Computed values

Q: What does DFT-LDA give for the (1 0 0) orthorhombic lanthanum lutetium oxide surface (film 5.9 angstroms in thickness)?
A: The ionization potential (IP) is 5.53 eV.

Q: What does DFT (PBEsol) give for the (11-20) ordered CdS0.8Se0.2 surface (R3m) (film 4.2 angstroms in thickness)?
A: The ionization potential (IP) is 5.91 eV.

Task: estimate the DFT (PBE) result for the (11-20) ordered Sc0.5Al0.5N surface (P3m1) (film 5.0 angstroms in thickness).
Answer: ionization potential (IP) 4.24 eV

Task: estimate the rev-vdW-DF2 result for a two-dimensional (2D) nanosheet of 2H-tungsten ditelluride (3 layers thick).
Answer: ionization potential (IP) 4.85 eV

Q: What does DFT (PBEsol) give for the (0 1 0) AlAs3GaIn surface (Imm2) (film 8.3 angstroms in thickness)?
A: The ionization potential (IP) is 5.04 eV.

Task: estimate the rev-vdW-DF2 result for a two-dimensional (2D) nanosheet of tetragonal barium tetrafluorostannate (1-layer slab).
Answer: ionization potential (IP) 5.77 eV

Task: estimate the PBEsol+D3(BJ) result for a two-dimensional (2D) nanosheet of Sb2SeTe2 (R3m) (2 layers thick) (remark: doubtful).
Answer: ionization potential (IP) 4.52 eV

Task: estimate the DFT (PBE) result for the (1 1 0) gallium phosphide surface (film 3.9 angstroms in thickness).
Answer: ionization potential (IP) 5.56 eV
Measurements on it find an ionisation energy of 5.98 eV (single crystal, (110) face, 1x1 surface).

Q: What does DFT (PBEsol) give for the (1 1 0) aluminum arsenide surface (film 8.1 angstroms in thickness)?
A: The ionization potential (IP) is 5.43 eV.
Experimentally, AlAs (F-43m) has an ionisation energy of 6 eV.

Task: estimate the DFT (PBE) result for the (10-10) 2H-silicon carbide surface (slab thickness 16.1 Å, H-passivated).
Answer: ionization potential (IP) 4.92 eV

Task: estimate the PBEsol+D3 result for a sheet of alpha-SnO (P4/nmm) (2 layers).
Answer: ionization potential (IP) 4.44 eV
When SnO (P4/nmm) is measured, the ionisation energy is 4.65 eV (film, p-type, measured in air, photoelectron spectroscopy in air).

Q: What does PBE+D3(BJ) give for a sheet of GaAlO3 (R3m) (1 layer) (remark: doubtful)?
A: The ionization potential (IP) is 8.39 eV.

Task: estimate the DFT-LDA result for the (11-20) surface of SrLi4CTe (R3m) (6.4 Å film) (remark: doubtful: the cells may differ in a second way, such as a distortion that only some of them made, so their differences needn't come from the stated change).
Answer: ionization potential (IP) 2.66 eV

Q: What does HSE06@PBE give for the (0001) face of quartz (silica) (P3221) (film 10.9 angstroms in thickness)?
A: The ionization potential (IP) is 9.72 eV.
Experimentally, SiO2 (amorphous) has an ionisation energy of 9.4 eV.

Task: estimate the DFT (PBEsol) result for a two-dimensional (2D) nanosheet of GaIn5S6 (remark: doubtful).
Answer: ionization potential (IP) 6.43 eV

Q: What does r2SCAN meta-GGA give for the (1 1 0) B3 zinc oxide surface (film 11.3 angstroms in thickness)?
A: The ionization potential (IP) is 6.10 eV.
As measured, ZnO (P63mc) has an ionisation energy of 7.82 eV (photothreshold).

Task: estimate the DFT (PBE) result for the (1 1 1) vacancy-ordered double perovskite cesium zirconium iodide surface (film 13.3 angstroms in thickness).
Answer: ionization potential (IP) 5.44 eV

Task: estimate the SCAN result for the (0 1 0) Cd2S2SeZn surface (Imm2) (film 6.1 angstroms in thickness).
Answer: ionization potential (IP) 5.73 eV

Q: What does DFT (PBEsol) give for V_Te⁰ (next to 3 Sb) in a sheet of InSbSeTe2 (calculated in a cell of 35 atoms) (remark: doubtful: the k-points may have missed a band edge, or a crossing of bands)?
A: The ionization potential (IP) is 4.63 eV.

Q: What does DFT (PBE) give for the (11-20) AsGa2N surface (R3m) (film 5.5 angstroms in thickness)?
A: The ionization potential (IP) is 4.92 eV.

Task: estimate the WC result for a two-dimensional (2D) nanosheet of SSeW (P-3m1) (2 layers thick).
Answer: ionization potential (IP) 5.64 eV

Task: estimate the DFT (PBE) result for the (0 1 0) O5TaV surface (P21/m) (film 7.5 angstroms in thickness).
Answer: ionization potential (IP) 6.67 eV

Task: estimate the PBE+D3(BJ) result for the (0 0 1) cadmium antimonide surface (Pbca) (film 13.1 angstroms in thickness).
Answer: ionization potential (IP) 4.43 eV

Task: estimate the revTPSS result for the (10-11) Li2N2Sn surface (P-3m1) (film 10.1 angstroms in thickness).
Answer: ionization potential (IP) 3.82 eV